{"compound": "Cs2MgCdBr6", "space_group": "P-6m2", "system": "2 + 2 superlattice", "method": "PBE+D3(BJ)", "remark": "doubtful: it includes the strain energy of another functional's geometry", "E_form [eV per atom]": -1.69}
{"compound": "hexagonal MnNiGe", "method": "revPBE", "remark": "doubtful: it includes the strain energy of another functional's geometry", "E_form [eV per atom]": -0.21}
{"compound": "TiTaMo₂", "space_group": "#12", "method": "LDA", "remark": "doubtful: it includes the strain energy of another functional's geometry", "E_form [eV per atom]": -0.07}
{"compound": "Pb₂Cd₂Se₂TeS", "space_group": "#6", "system": "1:1 superlattice", "method": "PBEsol", "E_form [eV per atom]": -0.45}
{"compound": "Pd₂GeSi", "space_group": "#26", "method": "PBE", "E_form [eV per atom]": -0.48}
{"compound": "chalcopyrite AgGaSe2", "space_group": "I-42d", "expt.": "formation enthalpy -239.4 kJ/mol (298 K, EMF)", "method": "PBE", "remark": "doubtful: it includes the strain energy of another functional's geometry", "E_form [eV per atom]": -0.46}
{"compound": "Ti2CuRuNi2Al2", "space_group": "P4mm", "system": "1 + 1 superlattice", "method": "PET-OMat-S (machine-learned potential)", "E_form [eV per atom]": -0.50}
{"compound": "Ti₂AlSb", "space_group": "#47", "method": "SCAN", "remark": "doubtful: it includes the strain energy of another functional's geometry", "E_form [eV per atom]": -0.38}
{"compound": "InGaSbBi", "space_group": "#160", "system": "4:4 superlattice", "method": "PBEsol", "remark": "doubtful", "E_form [eV per atom]": 0.04}
{"compound": "GeSiO4", "space_group": "P21", "method": "PBEsol", "E_form [eV per atom]": -2.19}
{"compound": "NiTa2", "space_group": "Fm-3m", "method": "PBEsol", "E_form [eV per atom]": 0.35}
{"compound": "InBAl₂Sb₂P₂", "space_group": "#25", "method": "MACE-MPA-0 (machine-learned potential)", "E_form [eV per atom]": -0.02}
{"compound": "Ag₄TiS₄", "space_group": "#121", "method": "PET-MAD-S 1.6 (machine-learned potential)", "E_form [eV per atom]": -0.58}
{"compound": "LaYRh₂As₂", "space_group": "#44", "system": "1:1 superlattice", "method": "LDA", "remark": "doubtful: it includes the strain energy of another functional's geometry", "E_form [eV per atom]": -1.10}
{"compound": "HfTiZr2N4", "space_group": "P-6m2", "system": "1 + 1 superlattice", "method": "PBE", "E_form [eV per atom]": -1.65}
{"compound": "Ba₂ZrPbO₆", "space_group": "#123", "system": "1:1 superlattice", "method": "PBE", "E_form [eV per atom]": -2.47}